Simulation summary

TiAu, thin (110)-oriented layer, approx. thickness 7 Å, Pd instead of the outermost Au by DFT-PBEsol → density of states N(E) averaged over approximately EF ± 0.2 eV 1.172 states/eV per atom, spin polarization around the Fermi energy 17.14 %, largest local magnetic moment (spin contribution) 0.540 μB
Fe2AsCl in #99 by rev-vdW-DF2 → density of states N(E) averaged over approximately EF ± 0.2 eV 0.512 states/eV per atom, mean magnitude of the group velocity on the Fermi surface 2.831 10⁵ m/s, spin polarization around the Fermi energy 16.75 %, largest local magnetic moment (spin contribution) 2.291 μB